Calculated properties

formula, symmetry, system, method, remark, defect formation energy [eV]
Hf2Sn2S3Se5, P3m1, "neutral antisite Sn on the Hf sublattice (site 1 of 2), 36-atom supercell, referenced to the pure elements", DFT-LDA, doubtful: it includes the strain energy of another functional's geometry, 3.80
MgCd2ZnS4, I-4, "neutral Zn-on-Cd antisite (site 2 of 2), 32-atom cell, from the pure elements", DFT-LDA, doubtful: it includes the strain energy of another functional's geometry, 0.02
Sr3Ca4Zn, P4/mmm, "neutral Ca-on-Sr antisite (site 1 of 2), 32-atom cell, from the pure elements", HSE06 hybrid DFT, doubtful: it includes the strain energy of another functional's geometry, -0.09
Mg4IrRhSn2, P-6m2, "neutral antisite Rh on the Mg sublattice (next to 1 Ir, 4 Mg, 3 Rh and 3 Sn), 32-atom supercell, referenced to the pure elements", r2SCAN meta-GGA, doubtful, 0.43
MgLa12Al3, P4/mmm, "neutral antisite Mg on the La sublattice (site 1 of 5), 32-atom supercell, referenced to the pure elements", HSE06 hybrid DFT, doubtful: it includes the strain energy of another functional's geometry, -0.25
Mg5IrPt4, P4/mmm, "neutral antisite Mg on the Pt sublattice (next to 8 Mg and 6 Pt), 40-atom supercell, referenced to the pure elements", r²SCAN+SOC, doubtful: it includes the strain energy of another functional's geometry, 1.56
Zr5Pb3As, P6_3/mcm, "neutral Zr vacancy (8-fold site), 36-atom supercell, referenced to the pure elements", r2SCAN meta-GGA, -, 2.23
TiGaF5, C2/c, "neutral Ga vacancy, 28-atom supercell, referenced to the pure elements", HSE06 hybrid DFT, doubtful: it includes the strain energy of another functional's geometry, 0.87
Hg2Zn2Se3Te, R3m, "neutral Zn vacancy (site 1 of 2), 32-atom supercell, referenced to the pure elements", r²SCAN+D4, doubtful: it includes the strain energy of another functional's geometry, 2.58
In4Ga3AlP8, Cm, "neutral Ga vacancy (site 1 of 2), 32-atom supercell, referenced to the pure elements", DFT-LDA, doubtful: it includes the strain energy of another functional's geometry, 4.26
Hf2SnSe5Te, Cm, "neutral Sn interstitial, 27-atom cell, from the pure elements", HSE06+D3(BJ), doubtful: it includes the strain energy of another functional's geometry, -0.19
HfZr2TiO8, C2/m, "neutral antisite Hf on the Zr sublattice, 36-atom supercell, referenced to the pure elements", r²SCAN+rVV10, -, -0.25
Rh2Pt, Pnma, "neutral Pt vacancy, 24-atom host supercell, Rh-rich regime", PET-MAD-S 1.6 (machine-learned potential), -, 1.88
MnSbTe, -, "neutral antisite Te on the Sb sublattice in a sheet, 36-atom supercell, referenced to the pure elements", MACE-MPA-0 (machine-learned potential), -, -0.69
Al6As5Sb, Pmm2, "neutral Al vacancy (site 2 of 4), 48-atom supercell, referenced to the pure elements", PET-OMat-S (machine-learned potential), -, 3.80
V3GaC2, P63/mmc, "neutral V vacancy (6-fold site), 48-atom cell, from the pure elements", r2SCAN meta-GGA, -, 4.98